Simulation summary

compound & case & functional & remark & result \\
\hline
(101)-oriented α-cristobalite SiO$_2$ with a single-silanol surface concentration of 4.9 × 10¹⁴ cm⁻² & C atom (in C4H10Al; bonded to 3 H and C; 2.7 Å above the adsorbate-free surface's top heavy atom) of the adsorbed product of the step O-H* + AlEt3 → O-AlEt2* + C2H6, θ = 0.61 nm⁻² & r²SCAN+rVV10 & the product may have lower forms & C–H bond length 1.09 Å; interatomic distance between bonded C atoms 1.54 Å \\
H/Si(110) (1 ML, one H on each top Si) & C atom (in C2H5; bonded to 3 H and C) of reacted C2H4 (turned into C2H5 (with H from the slab, on Si)), θ = 0.80 nm⁻² & r²SCAN+rVV10 & other products may be lower & C–H bond length 1.09 Å; interatomic distance between bonded C atoms 1.53 Å; vertical position with respect to the top non-H surface atom prior to adsorption 2.9 Å \\
hydroxylated α-Al$_2$O$_3$ (0001) facet with bridge-bonded OH at a surface concentration of 15.3/nm² & C atom (bonded to 2 H, C and Ga; one of 3 alike) of intact adsorbed GaEt3, θ = 0.73 nm⁻² & r²SCAN+rVV10 & - & C–H bond length 1.10 Å; interatomic distance between bonded C atoms 1.54 Å; C–Ga bond length 2.01 Å; vertical position with respect to the top non-H surface atom prior to adsorption 2.8 Å \\
hydroxylated monoclinic HfO$_2$ ($\bar{1}$11) facet with 2.3 terminal OH and 2.3 μ-OH groups per nm² & C atom (in C12H14Hf; bonded to H, 2 C and Hf; one of 8 alike) of the adsorbed product of the step O-H* + O-Hf(MeCp)2(OMe)* → (O)2Hf(MeCp)2* + MeOH (earlier: Hf(MeCp)2Me(OMe) binds at O-H and loses Me as CH4), θ = 0.76 nm⁻² & r²SCAN+rVV10 & the product may have lower forms & C–H bond length 1.08 Å; lower end of the C–C bond-length range 1.41 Å; longest C–C bond length 1.42 Å; C–Hf bond length 2.53 Å; vertical position with respect to the top non-H surface atom prior to adsorption 1.6 Å \\
Mo(110), with half a layer of O in threefold hollows (2×1) & C atom (in C4H10Al; bonded to 2 H, C and Al; one of 2 alike) of reacted AlEt3 (split into C4H10Al (on O) and C2H5 (on Mo)), coverage 0.89 per nm² & r²SCAN+rVV10 & other products may be lower & C–H bond length 1.10 Å; interatomic distance between bonded C atoms 1.54 Å; C–Al bond length 1.97 Å; vertical position with respect to the top non-H surface atom prior to adsorption 2.2 Å \\
(2×2)-O/Ru(0001) (0.25 ML, hcp hollow) & C atom (in C11H13Hf; bonded to H, 2 C and Hf; one of 10 alike) of reacted HfCp2Me2 (split into C11H13Hf (on O) and CH3 (on Ru)), θ = 0.99 nm⁻² & r²SCAN+rVV10 & other products may be lower & C–H bond length 1.08 Å; lower end of the C–C bond-length range 1.41 Å; longest C–C bond length 1.42 Å; C–Hf bond length 2.53 Å; vertical position with respect to the top non-H surface atom prior to adsorption 3.3 Å \\